Simulation summary

r²SCAN on r²SCAN+rVV10 geometries run on amorphous Al2O3 with 7.2 OH groups/nm², F atom (bonded to W; one of 6 alike) of intact adsorbed WF6, θ = 0.90 nm⁻² (remark: one small patch, and a learned potential made the glass; the surface is metastable, as it has a lower form; a bond of the surface opens) finished: F Bader charge (ground state) = -0.56 e, full span of initial-state F 1s XPS shifts within the set of like atoms (highest − lowest) = 0.35 eV
r²SCAN on r²SCAN+rVV10 geometries run on monoclinic HfO2(-111) hydroxylated to 2.3 bridged and 2.3 terminal OH groups/nm², F atom (bonded to Hf of the surface) of intact adsorbed ClF3, θ = 0.76 nm⁻² (remark: partly dissociated, with a bond stretched by over 18%; at best metastable, as a reacted form is lower; less sure, as electrons probably drifted into a level that the hole pulls down) finished: net Bader charge of the core-ionized fluorine atom, core-hole charge included = 0.01 e, number of electrons gained by the adsorbate on core-hole formation from Bader analysis, which overestimates the charge transfer = 0.29
r²SCAN on r²SCAN+rVV10 geometries run on hydroxylated α-cristobalite SiO2(101) (single silanols, 4.9 OH/nm²), F atom (in a molecule with no bond to the surface; bonded to H; accepting 2 H bonds from O, donating an H bond to O) of intact adsorbed HF, θ = 0.61 nm⁻² finished: F Bader charge (ground state) = -0.82 e, net Bader charge of the core-ionized fluorine atom, core-hole charge included = -0.01 e, number of electrons gained by the adsorbate on core-hole formation from Bader analysis, which overestimates the charge transfer = 0.15